DFT results

[optB88-vdW] Li7TaO6 (R3): atomic volume = 9 Å3/atom